crystal & symmetry & system & functional & remark & result \\
\hline
Mg2Si2PSb3 & C2 & - & LAK & doubtful: it includes the strain energy of another functional's geometry & ΔH$_f$ -0.15 eV atom⁻¹ \\
COZr$_2$ & No. 166 & [0001] axis strained by +1%, remaining dimensions unchanged & HISS+SOC & - & average DOS within approximately ±0.2 eV of the Fermi level 0.214 states/eV per atom; avg. Fermi velocity v$_F$ 7.664 10⁵ m/s; energy relative to the unstrained structure 1.469 meV per atom; σ (uniaxial, tension positive) 3.743 GPa \\